(110) Sc2Cu2Sn surface (Cmmm), 7.9 Å thick by r2SCAN+SOC => workfunction 3.29 eV
(11-20) WC-type ruthenium monoboride surface, 5.7 Å thick by hybrid DFT (HSE06) => workfunction 4.19 eV
CaZnS2 (Pmmn) by WC (remark: doubtful) => direction-averaged hole mass mh (harmonic mean) 0.489 m_e
MgLa2N2 (I4/mmm) by hybrid DFT (HSE06) => DOS within ~0.4 eV of EF 0.275 states/eV per atom
MgMnBi2S4Cl2 (C2/m), (010) surface, 3.8 Å film by PBEsol+DMFT (remark: not the ground state) => largest lasting magnetic moment of any d shell in the paramagnetic regime 4.825 Bohr magnetons, maximum instantaneous local moment of a d shell 4.843 Bohr magnetons
LuScV2O8 (I-4) by sX-LDA => calculated band gap Eg 4.15 eV
Tl2HgBr4 (C2/m) by PET-MAD-S 1.6 (machine-learned potential) => G_Hill 5.60 GPa, polycrystalline Young's modulus (Hill) 14.44 GPa, Poisson's ratio (Hill) 0.290, longitudinal wave speed cL in a polycrystal 1.728 km/s, isotropic aggregate VS 0.941 km/s, elastic-constant Debye temperature TD 95.66 K
CsTaSBr4 (C2) by DFT-PBEsol => lowest zone-center optical phonon frequency (negative if imaginary) 36.26 cm^-1, mean clamped-ion dielectric constant 4.377, mean long-wavelength refractive index 2.092